We ran r2SCAN+rVV10 on Fm-3m VN(100) on F-43m BAs(110) and found that its shortest distance across is 2.37 Å and its interface dipole is -1.50 eV.
We ran r2SCAN+rVV10 on Cmc21 WP2(111) on F-43m AlAs(110) and found that its shortest distance across is 2.47 Å and its interface dipole is -0.16 eV.
We ran r2SCAN+rVV10 on hexagonal WN(0001)/cubic Ca<sub>3</sub>SnO(110) and found that its shortest distance across is 2.27 Å and its interface dipole is 5.11 eV.
We ran r2SCAN+rVV10 on hexagonal PdTe(0001)/rhombohedral NiTiO<sub>3</sub>(0001) and found that its shortest distance across is 2.22 Å and its interface dipole is 0.12 eV.